Computed values

Crystal & Case & Method & Remark & Ground-state QTAIM charge of Mo [e] & QTAIM charge of Mo in the presence of the core hole, including the hole's charge [e] \\
\hline
O-covered Mo(110) (0.50 ML, threefold sites, 2×1) & surface Mo atom (bonded to 2 O and 10 Mo, and to Zn of the adsorbate; 1.1 Å below the adsorbate-free surface's top heavy atom) beside reacted ZnEt2 (split into C2H5Zn (on Mo) and C2H5 (on Mo)), adsorbed at a surface density of 0.89 × 10¹⁴ per cm² & r2SCAN on r2SCAN+rVV10 geometries & other products may be lower & 0.59 & 0.12 \\